Calculated properties

Si in Fd3̄m, no. 227, Mo_i at the core of the undissociated 60° dislocation, Burgers vector 1/2⟨110⟩, line along ⟨110⟩, glide plane (111), core structure: glide set, with a 5/7 ring and its core atoms paired along the line, one defect per 15.4 Å of line / HSE06 on r²SCAN geometries (remark: not checked against measurements) / equilibrium charge state q at the dislocation core for E_F = E_VBM + E_g/2 0.00 e / equilibrium charge state q in the bulk for E_F = E_VBM + E_g/2 0.00 e / charge transition level ε(+1/0) at the dislocation core, relative to the bulk VBM 0.44 eV / charge transition level ε(+1/0) in the bulk, relative to the VBM 0.31 eV
ferroelectric orthorhombic HfO₂, Si_Hf-Ti_Hf complex, charge +1, spin 1/2, about C1 symmetry, nucleus: Si with 6 O at 1.77 to 1.86 Å, part of the defect, 1.83 Å from the atom with the most spin / PBEsol on HSE06 geometries (remark: a lower, rearranged state exists; the electron may be partly the host's own; the isotropic part lacks core polarization) / isotropic HFCC of ²⁹Si 22.9 MHz / ²⁹Si anisotropic hyperfine parameter b (with A∥ = a + 2b) -0.30 MHz
NbSi2 in P6222, Mn on Si's site, rich limits set by the pure elements or spontaneous vacancies, ignoring other compounds / PBEsol on r²SCAN geometries (remark: not checked against measurements) / defect formation energy of dissolved Mn, Nb-rich chemical potentials, bulk Mn reference 0.78 eV / defect formation energy of dissolved Mn, Si-rich chemical potentials, bulk Mn reference 1.77 eV
BN in F4̄3m, no. 216, Hᵢ-Hᵢ complex, charge +1, spin 1/2, about C3v symmetry, nucleus: B with 2 H at 1.31 to 1.42 Å and 3 N at 1.50 to 1.51 Å, 1.31 Å from the atom with the most spin / HSE06 (remark: this charge is never the stable one; in a test radical the isotropic part was over 25% off the all-electron value) / smallest-magnitude principal value of the ¹¹B hyperfine tensor 13.8 MHz / intermediate-magnitude principal value of the ¹¹B hyperfine tensor 13.8 MHz / ¹¹B hyperfine tensor eigenvalue of largest magnitude 92.1 MHz / core spin-polarisation contribution to the ¹¹B Fermi contact term -30.1 MHz
Gd replacing a host Hf atom at the head-to-tail 90° domain wall lying in the (011) plane of orthorhombic Hf₀.₅Zr₀.₅O₂ (Pca2_1, No. 29), a twin that exchanges b and c, by the operation (a,c,b), cations ordered in planes that alternate along a, charge -1, defect at (0, 0, 0) of the non-polar parent's cell, one defect per 75 Å² of wall / LDA on r²SCAN+rVV10 geometries (remark: not checked against measurements; the periodic cell distorts the wall's potential step; uncorrected for its images' field, which can attract the wall) / absolute value of the defect energy difference between the two domains 0.001 eV
m-ZrO₂ (P21/c) with 1.56% S on the anion sublattice, Zr₃₂O₆₃S supercell, zero stress / PBEsol (remark: not checked against measurements) / average high-frequency dielectric constant ε_∞ 5.46
reaction Ir(cod)(Cp)* → Ir(Cp)* + cod* on Ir(211) precovered with 7.7 O per nm², 1.82 nm² cell, cod: 1,5-cyclooctadiene / RPBE//rev-vdW-DF2 (remark: the clean surface was searched harder than the layer; it binds differently on the clean surface; the clean surface's value is doubtful) / change in transition-state energy from the clean surface, with both energies relative to the gas -1.98 eV
nitrogen on the oxygen site near the interface of a-Al₂O₃ on a-InGa₃Zn₂O₈, 0.2 angstroms inside the InGa₃Zn₂O₈ (amorphous) from interface 1 / HSE06 (remark: one site in one model; the glass itself may hold the carrier; includes a wider rearrangement of the stack; this method missed its lab check) / (+2/0) charge transition level above the VBM of amorphous InGa₃Zn₂O₈ 2.30 eV
aqueous cleavage of the Si-Si bond of SiH(OSiH3)(SiH3)-SiH3 (a cluster model of silicon's native oxide) by OH⁻ with N(CH3)4⁺, associative mechanism, 3 additional explicit waters, preformed etchant complex at 1 mol/L / ωB97M-V/SMD//B3LYP-D4 (remark: this method missed its lab check) / ΔG_RC relative to isolated reactants (T = 25 °C) 24.4 kJ mol⁻¹ / Gibbs free energy at 25 °C of adduct intermediate Int1 referenced to the infinitely separated reactants -1.6 kJ mol⁻¹ / G_rel of the second TS (Si–Si bond rupture, 25 °C, zero at the isolated reactants) 3.6 kJ mol⁻¹ / ΔG(separated reactants → Int2) at 25 °C, with the bond cleaved and a new substituent on the central atom -8.2 kJ mol⁻¹ / ΔG of the product complex vs. separated reactants (25 °C) -113.2 kJ mol⁻¹
uncovered (0001) face of cobalt, C atom (in C11H10Co2O5; bonded to 2 C and 2 Co) of the adsorbed product of the step CCTBA → CO* + C11H10Co2O5* (CCTBA dissociates at its Co-C bond), 1.19 nm⁻² coverage / r²SCAN+rVV10 (remark: the product may have lower forms) / d_min(C–C) 1.32 Å / largest bonded C–C distance 1.50 Å / shortest C–Co bond 1.90 Å / max. C-Co bond distance 2.20 Å / height above the topmost non-hydrogen atom of the adsorbate-free surface 3.4 Å
a-Al₂O₃ with F coverage of 7.2 nm⁻², Cl atom (bonded to Cl) of intact adsorbed Cl2, 0.90 nm⁻² coverage / PBEsol ΔSCF on r²SCAN+rVV10 geometries (remark: its lab check passed, but had no case like this; one small patch, and a learned potential made the glass; the surface is metastable, as it has a lower form; less sure, as electrons probably drifted into a level that the hole pulls down) / Cl 2p3/2 BE (vs. E_vac of the adsorbate-free surface, one-point calibration to experiment) 207.11 eV
regular Si–Si bond with an extra O near the interface of SiO₂ on Si₀.₅Ge₀.₅(001) strained to the silicon lattice, 1.6 Å from interface 1 on the Si₀.₅Ge₀.₅ side / HISS (remark: one site in one model; not checked against measurements) / passivation reaction energy E_r (products minus reactants) using O₂ molecules as the reference, with the Fermi level halfway between the Si₀.₅Ge₀.₅ band edges -4.69 eV / passivation reaction energy (negative if exothermic) from H2O, releasing H2 (Fermi level at mid-gap of Si0.5Ge0.5) -1.93 eV
antiferrodistortive SrTiO₃, Pd_Ti center, charge state 0 / r²SCAN / mean Bader charge per atom for 6 O atoms lying 2.0 Å from the defect center -1.17 e / mean Bader charge per atom for 8 Sr atoms lying 3.4 Å from the defect center 1.63 e / Bader partial charge q on one titanium atom lying 3.9 Å from the defect center 2.29 e / Bader partial charge q on one oxygen atom lying 4.5 Å from the defect center -1.30 e
cyclo[CH(SiI)CHCHCHCH] on the mixed Ni/Si-terminated (010) surface of NiSi (b < a < c setting) / rev-vdW-DF2 / nearest-neighbour distance from adsorbate Si to surface Si 2.33 Å / shortest adsorbate-to-substrate Si–Ni bond distance 2.33 Å / shortest adsorbate-to-substrate C–Si bond distance 1.93 Å / shortest adsorbate-to-substrate C–Ni bond distance 2.15 Å / I-Si bond length of the adsorbed species 2.53 Å / Si-C bond length of the adsorbed species 1.97 Å
HfO₂ on (001) Si with a nitrided SiO₂ IL, Hf atom (bonded to 7 O at 2.02 to 2.55 Å; 1.9 Å into the amorphous HfO2 from the SiO2/HfO2 interface nearest the channel's upper face) in a stack / PBEsol ΔSCF on HSE06 geometries (remark: atoms' shifts narrowly missed their lab check; one small model of the interface; a final state kept from drawing electrons into an empty level; the frozen core made Hf's shifts 21% too large in test molecules) / Hf 4f CLS vs. mean BE inside a-HfO₂ 0.37 eV / initial-state (IS) term of the Hf 4f core-level shift (CLS) with the mean line inside the amorphous HfO₂ taken as zero 0.31 eV / final-state contribution to the Hf 4f core-level shift relative to the mean line inside the amorphous HfO₂ 0.06 eV
HfO₂ (polar orthorhombic Pca2₁) doped with Sc on 6.25% of the cation sublattice and charge-balanced by vacancies on 1.56% of O sites, (111) film, -1% biaxial strain, Hf₃₀Sc₂O₆₃ SQS cell, homogeneous polarization switching via Pbcm with O crossing the cation planes / r²SCAN+rVV10 / cell volume per cation at the saddle point 32.27 Å³ / theoretical E_g (at the transition state) 3.78 eV
α-quartz SiO₂(101̄0) with 7.6 vicinal silanols per nm², etch step (*O)2SiF2 + HF(g) + NH3(g) → (*O)SiF3 + *OH + NH3(g) (HF breaking the Si-O back bond, with NH3 as the proton's relay; once the site has reacted with 1 HF), 1.31 nm² surface cell / HSE06-D3(BJ)//r²SCAN+rVV10 with a ωB97M-V cluster correction (remark: r2SCAN+rVV10 missed its lab check on barriers; a better way to the gas may need less; a lower path may exist; a proton is already shared or passed in the adsorbed state) / overall energy barrier (largest increase from any state to a subsequent one, including desorption) 1.52 eV
cubic Y₂O₃, Al_Y-N_O complex, charge 0, spin 1/2, on the Y site with 6 O at a mean 2.28 Å, about C1 symmetry, nucleus: Y with 5 O at 2.17 to 2.36 Å and 1 N at 2.56 Å, 2.56 Å from the atom with the most spin / PBEsol on HSE06 geometries / N↑ − N↓ in the atom's Voronoi cell 0.021 electrons
heavily doped AlP (F-43m) with 1.56% substitution of Al by Si ([Si] = 3.8×10²⁰ cm⁻³), neutral dopants on a regular lattice, r2SCAN cell of the dopant-free crystal, SOC off / r²SCAN (remark: the same calculation in HSE06 missed its lab check) / Fermi energy measured from the top of the valence band 2.128 eV / electron conductivity effective mass 0.400 mₑ / unscreened plasma frequency 1.15 eV
amorphous oxide of In and Zn in the atomic ratio 1:1, O atom (bonded to 2 In and 2 Zn; 3.63 Å from the defect) at an O vacancy (charge 0; the missing O was bonded to 3 In and 1 Zn; nearest metals Zn at 1.6 Å, In at 2.0 Å, In at 2.0 Å, In at 2.9 Å and In at 3.1 Å) / r²SCAN (remark: such values missed their lab check; a learned potential made the glass) / nuclear quadrupole coupling constant C_Q of ¹⁷O 1.96 MHz / EFG tensor asymmetry 0.77
amorphous oxide of In and Ga in the atomic ratio 1:5, O atom (bonded to 3 Ga; 3.69 Å from the defect) at an O vacancy holding one H (charge -1; as H on metal; the missing O was bonded to 1 In and 2 Ga; nearest metals Ga at 1.3 Å, Ga at 2.0 Å, In at 2.2 Å, Ga at 3.5 Å and Ga at 3.6 Å) / r²SCAN (remark: such values missed their lab check; a learned potential made the glass; metals trap two of the electrons, and in HSE06 such forms are almost never as stable as charge +1) / nuclear quadrupole coupling constant C_Q of ¹⁷O 4.70 MHz / EFG tensor asymmetry 0.33
reaction Ni(iPr-dad)2* + O* → Ni(CH3CH(CH3)NCHCHNC(CH3)CH3)(iPr-dad)* + OH* on Ni(111), iPr-dad: 1,4-diisopropyl-1,4-diazabutadiene / harmonic transition-state theory on r²SCAN+rVV10//rev-vdW-DF2 (remark: the same calculation in rev-vdW-DF2 missed its lab check on barriers; its magnetic state may differ from rev-vdW-DF2's) / log10 of the site-normalized forward rate constant in s⁻¹ at unit coverages, 200 °C 4.2 / log10 of the site-normalized forward rate constant in s⁻¹ at unit coverages, 300 °C 5.7 / log10 of the site-normalized forward rate constant in s⁻¹ at unit coverages, 400 °C 6.7
Si₂N₂O in Cmc2₁, no. 36, substitutional vanadium impurity at the silicon site, net spin moment: 2 μB for charge -1, 3 μB for charge -2 / HSE06 / mass-weighted atomic displacement between the relaxed -1 and -2 charge states 2.13 amu^½ Å / maximum atomic displacement between charge states -1 and -2 0.33 Å
a shorted capacitor of polar (Pca21) ZrO2 (001) between W(110) electrodes, 8 cation planes thick, bcc W strained to fit the film, abrupt single-domain model, polarization counted from cubic fluorite, with 1/2 F added for each outermost cation at its top interface, polarized toward the top interface / r²SCAN+rVV10 (remark: not checked against measurements) / ratio of the out-of-plane polarization in the middle of the film to that of the bulk 102 %
zinc-blende GaAs, As_Ga-Hᵢ complex, net spin moment: 1 μB for charge 0, 0 μB for charge -1 / r²SCAN + one-dimensional multiphonon theory with HSE06 coupling (remark: one charge is never the lowest (negative U); such values missed their lab check badly, and real capture can be far faster) / direct multiphonon electron capture cross-section at 300 K, charge state 0 1e-14 cm²
Ga vacancy-3H complex in the near-interface region of Al₂SiO₅ on GaN(0001), Al₂SiO₅/GaN interface 1, gallium-polar (0001) orientation of the GaN, 3.5 Å into the GaN / HISS (remark: one site in one model; the defect moves or rebonds away from this site; includes a wider rearrangement of the stack; not checked against measurements) / energy released on binding 3 free H atoms, E_F at mid-gap of GaN 13.54 eV
cobalt silicide CoSi in P2₁3, no. 198, bound Br–vacancy pair, with the vacancy on the Si site,, 7 Co and 6 Si around Br, counting Si vacancy formation relative to pure Si, Br supplied by HBr with loss of H₂ / RPBE on rescaled r²SCAN geometries (remark: not checked against measurements) / E_sol (no ZPE) 5.84 eV / solution energy including r2SCAN zero-point energy 5.85 eV
clean monoclinic ZrO₂(1̄11) surface, Al atom (bonded to O and 2 C, and to O of the surface) of intact adsorbed AlMe2(OiPr), 0.75 nm⁻² coverage / r²SCAN ΔSCF on r²SCAN+rVV10 geometries (remark: not checked against measurements) / Al 2p3/2 core-level binding energy shift ΔE_B referenced to Al bonded to O and 2 C in the free Al(CH3)2(OiPr) molecule -1.13 eV / initial-state part of the Al 2p3/2 shift (relative to Al bonded to O and 2 C in gaseous AlMe2(OiPr)) 0.23 eV / ΔBE_fs(Al 2p3/2) relative to Al bonded to O and 2 C in gas-phase AlMe2(OiPr) -1.36 eV
uncovered (111) face of palladium, Mo atom (in Cl4Mo; bonded to 4 Cl, and to 4 Pd of the surface) of the adsorbed product of the step MoCl5 → MoCl4* + Cl*, 0.95 nm⁻² coverage / r²SCAN ΔSCF on r²SCAN+rVV10 geometries (remark: not checked against measurements; may be in another magnetic state; the product may have lower forms; less sure for a transition metal in a compound) / initial-state part of the Mo 3d5/2 shift (relative to Mo bonded to 6 C in gaseous hexacarbonylmolybdenum, after adding the adsorbate-free surface's work function) 2.63 eV
layer of Ni adatoms on the Al-terminated (101̄1) surface of Ni₂Al₃, surface cell area 1.21 nm² / RPBE//rev-vdW-DF2 (remark: not checked against measurements; at best metastable in rev-vdW-DF2) / ΔE_f per adsorbate at 24.0 nm^-2 vs. Ni(s), mean -0.02 eV
amorphous In-Ga-Zn oxide (In:Ga:Zn = 10:1:1), O atom (bonded to 4 In; 2.80 Å from the defect) at an O vacancy (charge 0; the missing O was bonded to 4 In; nearest metals In at 1.8 Å, In at 2.0 Å, In at 2.4 Å, In at 2.7 Å and In at 3.9 Å) / r²SCAN (remark: not checked against measurements; a learned potential made the glass; with the core hole its sign may differ) / initial-state ΔBE(O 1s) vs. the O mean in the defect-free film 0.06 eV / initial-state ΔBE(O 1s) vs. the same atom without the defect 0.15 eV
O_i defect in amorphous In-Ga-Zn oxide, cation ratio In:Ga:Zn = 1:3:6, where, in charge state 0, a peroxide bond joins an O with 1.96 and 1.98 Å bonds to Zn and an O with 2.01 and 2.07 Å bonds to Zn, E_F at the conduction band bottom, referenced to half the energy of O₂ / HSE06 (relaxed in HSE06) (remark: a learned potential made the glass; not checked against measurements, and a related check on crystals missed; one site in one model) / formation energy in charge state -1 -0.08 eV